At the r2SCAN+SOC level, Hg replacing Zn (site 1 of 3) in MgLa2Pt3Zn4 (space group C222, no. 21) (substitution level 1/12) (remark: doubtful: it includes the strain energy of another functional's geometry) shows a substitution energy of 0.5 eV.
According to DFT-HSE06, Bi replacing Zr (13-fold site) in Zr6ZnN (space group P-1, no. 2) (substitution level 1/18) has a substitution energy of -0.1 eV.
At the PET-OMat-S+D3(BJ) (machine-learned potential) level, In replacing Cd (site 2 of 2) in Cd3Hg2Se5 (space group Cm, no. 8) (substitution level 1/9) shows a substitution energy of 0.0 eV.
At the rVV10 level, As replacing S (next to 1 Hf and 2 Sn) in HfSn3S2Se6 (space group Pm, no. 6) (substitution level 1/4) (remark: doubtful: it relaxed to a cell whose proportions differ from the given one's by over 8%) shows a substitution energy of 1.7 eV.